At the HSE06 level, half-Heusler HfRhAs(110) (10.6-Å-thick slab) shows an E_vac − E_VBM of 3.89 eV.
According to GAM, an isolated sheet of BiSb2GaSe6 (remark: doubtful) has an E_vac − E_VBM of 5.18 eV.
At the HSE06 level, a neutral Zn antisite on the Cd site in a sheet of CdZn2Se3 (periodic cell with 36 atoms) shows an E_vac − E_VBM of 6.63 eV.
According to r2SCAN, SrScCuSSe2(110) in Cmcm (11.2-Å-thick slab) has an E_vac − E_VBM of 4.82 eV.